First-principles data

Compound & Symmetry & Case & Functional & Remark & Result \\
\hline
titanium(III) nitride & Fm3̄m & suspended 0.63 nm diameter [111]-oriented nanowire, 24 atoms per repeat, as Ti12N12, 300 K, current along the wire & PBEsol on rescaled r2SCAN geometries & not checked against measurements & ballistic conductance 1.40 G₀; ballistic conductance per cross-sectional area 0.355 ×10¹⁵ S/m²; ratio to the bulk's ballistic conductance per area 0.266; ratio to the bulk's conductivity (at the same constant relaxation time) 0.0739; share of the ballistic conductance in the majority spin channel 38 % \\
Al3 Hf1 & I4/mmm & suspended 0.94 nm diameter [001]-oriented nanowire, D022 structure, 36 atoms per repeat, as Al27Hf9, 300 K, current along the wire & PBEsol + non-self-consistent spin-orbit coupling on rescaled r2SCAN geometries & not checked against measurements; partly reconstructed from the ideal cut; a lower structure may have been missed & ballistic conductance 2.05 G₀; ballistic conductance per cross-sectional area 0.230 ×10¹⁵ S/m²; ratio to the bulk's ballistic conductance per area 0.489; ratio to the bulk's conductivity (at the same constant relaxation time) 0.136 \\
PdSi & Pnma & free-standing 0.64 nm diameter [100] nanowire, 12 atoms per repeat, as Pd6Si6, 300 K, current along the wire & r2SCAN & not checked against measurements & ballistic conductance (Fermi level shifted by -0.2 eV) 1.90 G₀; ballistic conductance (Fermi level shifted by -0.1 eV) 2.13 G₀; ballistic conductance (Fermi level shifted by +0.1 eV) 1.03 G₀; ballistic conductance (Fermi level shifted by +0.2 eV) 1.00 G₀ \\
Ni & Fm-3m & free-standing 0.56 nm diameter [111] nanowire, 14 atoms per repeat, 300 K, current along the wire & r2SCAN on rescaled PBEsol geometries & not checked against measurements; a lower magnetic state may have been missed; very sensitive to the Fermi level & ballistic conductance 1.88 G₀; ballistic conductance per cross-sectional area 0.597 ×10¹⁵ S/m²; ratio to the bulk's ballistic conductance per area 0.372; ratio to the bulk's conductivity (at the same constant relaxation time) 0.336; share of the ballistic conductance in the majority spin channel 63 % \\
zirconium trialuminide & I4/mmm & suspended 0.56 nm diameter [110]-oriented nanowire, D023 structure, 8 atoms per repeat, as Al6Zr2, 300 K, current along the wire & PBEsol on rescaled r2SCAN geometries & not checked against measurements; partly reconstructed from the ideal cut & ballistic conductance (Fermi level shifted by -0.2 eV) 3.52 G₀; ballistic conductance (Fermi level shifted by -0.1 eV) 2.73 G₀; ballistic conductance (Fermi level shifted by +0.1 eV) 2.98 G₀; ballistic conductance (Fermi level shifted by +0.2 eV) 3.00 G₀ \\
Al3 Cu2 & P3̄m1 & suspended 0.47 nm diameter [21̄1̄0]-oriented nanowire, 5 atoms per repeat, as Al3Cu2, 300 K, current along the wire & r2SCAN & not checked against measurements; magnetic here, unlike the bulk, perhaps spuriously; another spin state competes & ballistic conductance 2.69 G₀; ballistic conductance per cross-sectional area 1.18 ×10¹⁵ S/m²; ratio to the bulk's ballistic conductance per area 2.15; ratio to the bulk's conductivity (at the same constant relaxation time) 1.71; share of the ballistic conductance in the better-conducting spin channel 56 % \\
Ru2 Si1 & Pnma & suspended 0.61 nm diameter [010]-oriented nanowire, 9 atoms per repeat, as Ru6Si3, 300 K, current along the wire & PBEsol on rescaled r2SCAN geometries & not checked against measurements & ballistic conductance 3.24 G₀; ballistic conductance per cross-sectional area 0.867 ×10¹⁵ S/m²; ratio to the bulk's ballistic conductance per area 1.15; ratio to the bulk's conductivity (at the same constant relaxation time) 0.778; share of the ballistic conductance in the majority spin channel 50 % \\